compound; symmetry; case; method; result
SrCCl; C2/m; -; DFT-HSE06; computed electronic band gap 5.07 eV
Ir3Au on Ru(0001) at a strain of −1%, a temperature of 130 °C and a pressure of 10000 Pa; -; -; VASP (RPBE); "minimum exchange energy with the second layer 0.08 eV; OH + H reaction barrier 0.75 eV; log10 of the cleaning time in s 1.94"
Hg3PCl3; P-3m1; -; r²SCAN+rVV10; computed electronic band gap 1.87 eV
W6Hf2Y; P-3m1; -; DFT-PBE; enthalpy of formation -0.05 eV per atom
NiRuP; F-43m; -; DFT-r2SCAN; "crystallographic density Dx 8.29 g/cm^3; formation energy ΔEcp relative to the most competing phases -76 meV atom⁻¹; cohesive energy 5.37 eV per atom; DOS at EF 0.42 per eV per atom"
Be-doped CuAlS2 (10^18.6 cm⁻³) grown at 450 °C with an anion share of 0.8 and a Cu share of 0.5; -; -; VASP (PBEsol with hybrid band edges); "log₁₀ of the free-hole density nh in cm⁻³ 10.70; compensating charge density (log10 of the value in cm⁻³) 18.31; μ − μ_sat 0.00672 eV"
B2 RuSc; -; (110)-oriented surface; PET-MAD, on a structure that it relaxed and DFT didn't; N adsorption energy from a machine-learned potential (structure relaxed with the same potential) -1.91 eV
HfNbC2; P4/mmm; (110) surface; learned potential, on a structure that it relaxed and DFT didn't; E_ads(H) from an ML potential on its own relaxed geometry without DFT relaxation 0.05 eV
ZnKSb; P63/mmc; (11-23)-oriented surface; r²SCAN+rVV10; surface energy γ 0.57 J/m²
Hf2CS MAX phase; -; -; r²SCAN+rVV10; volume 14.7 Å³ per atom
Ag2La; Imma; (121)-oriented surface; DFT-PBE; work function φ 3.26 eV
vacancy-ordered double perovskite TiK2Cl6; Fm-3m; (111)-oriented surface; r²SCAN+rVV10; surface energy γ 0.16 J/m²